Simulation summary

Sc$_4$PdGa$_3$ (space group Pmm2), neutral interstitial C, 32-site supercell | r2SCAN | mean density of states in a window of roughly ±0.4 eV centred on E$_F$: 0.630 states/eV per atom
D019 MoIr$_3$, Mn incorporated on the Ir sublattice, on 1 of 18 sublattice sites | PBEsol | mean density of states in a window of roughly ±0.4 eV centred on E$_F$: 0.575 states/eV per atom
Ba$_4$IrCuZn$_2$ (space group P$\bar{6}$m2), (11$\bar{2}$0)-oriented surface, 11.1 Å thick | GAM | work function Φ: 2.6 eV
CaPtPdGa$_2$ (space group P4/nmm), (100)-oriented surface, 6.1 Å thick | v2-sregTM (remark: doubtful) | mean density of states in a window of roughly ±0.2 eV centred on E$_F$: 0.406 states/eV per atom
ordered SnAs$_{0.8}$P$_{0.2}$ (space group I4/mmm), (100)-oriented surface, 8.0 Å thick | HISS (remark: doubtful: it includes the strain energy of another functional's geometry) | surface energy σ: 0.4 J/m2
Ca3STe2 (space group P63/mmc), neutral Te-on-S antisite, 36-atom cell, from the pure elements | AM05 (remark: doubtful: it includes the strain energy of another functional's geometry) | defect formation enthalpy ΔH$_f$: 0.5 eV
Fe5Co3Pd2 (space group P4/mmm), (110) surface, 7.7 Å film | HSE06 (remark: doubtful) | work function Φ: 4.6 eV
Be$_4$CoAl (space group F$\bar{4}$3m), Pd incorporated on the Co sublattice, on 1 of 8 sublattice sites | LDA (remark: doubtful: it includes the strain energy of another functional's geometry) | substitution energy E$_{sub}$: 0.1 eV
VNbO4 (space group Pmma), W substituting for Nb, 1 in 4 | WC (remark: doubtful: the moment doesn't fit the electron count, so bands are partly filled on this k-mesh) | cell spin magnetic moment: 7.26 μ_B | largest on-site spin moment: 1.598 μ_B
PdTl$_2$ (space group I4/mcm), (101)-oriented surface, 8.7 Å thick | PET-OMat-S (machine-learned potential) | surface energy σ: 0.4 J/m2
Ti2Pd2InSb (space group Fdd2), neutral Ti interstitial, 24-atom cell | r²SCAN+D3(BJ)-ATM (remark: doubtful: the moment doesn't fit the electron count, so bands are partly filled on this k-mesh) | theoretical energy gap between occupied and unoccupied states: 0.000 eV
ordered Ga$_{0.2}$Al$_{0.8}$P$_{0.4}$Sb$_{0.6}$ (space group Cm) | SevenNet-l3i5 (machine-learned potential) | volume per atom: 26 Å³/atom
Zr$_2$TiGe$_2$ (space group P4/mbm) | HSE06 (remark: doubtful: it includes the strain energy of another functional's geometry) | formation enthalpy: -0.9 eV atom⁻¹
Ba$_5$P$_4$ (space group Cmce), (001)-oriented surface, 4.2 Å thick | HSE06 | ionisation energy: 2.0 eV
Zr$_2$TiCo$_2$Si$_3$ (space group Cmc2$_1$) | HSE06 | theoretical band gap: 0.0 eV
ScCuB (space group Cmcm), neutral missing Cu atom, 30-atom cell, μ$_i$ = μ$_i$(pure element) | r²SCAN+rVV10 (remark: doubtful: it includes the strain energy of another functional's geometry) | defect formation enthalpy ΔH$_f$: 1.3 eV